First-principles data

compound & symmetry & functional & elastic stiffness coefficient c$_{33}$ [GPa] & elastic stiffness coefficient c$_{44}$ [GPa] & ν (Hill average) & aggregate compressional wave velocity V$_P$ [km s⁻¹] & aggregate shear-wave velocity V$_S$ [km s⁻¹] & elastic Debye temperature θ$_D$ [K] \\
\hline
ordered Sr$_{0.25}$Ca$_{0.75}$Au & P3m1 & r²SCAN & 29.80 & 8.98 & 0.400 & 2.458 & 1.002 & 108.1 \\